When O<sub>6</sub>TaVZr in P4<sub>2</sub>nm is calculated with r2SCAN+U, the magnitude of m<sub>s</sub>(V) with SOC is 1.55 μB.
We ran r²SCAN on Ag<sub>12</sub>Ca<sub>5</sub>Zn<sub>2</sub> in C2/m and found that its electron occupation of the 4d subshell per silver atom is 9.9, its centre of gravity of the occupied Ag 4d states with respect to the Fermi energy is -5.05 eV, its electron occupation of the 3d subshell per zinc atom is 10 and its centre of gravity of the occupied Zn 3d states with respect to the Fermi energy is -7.52 eV.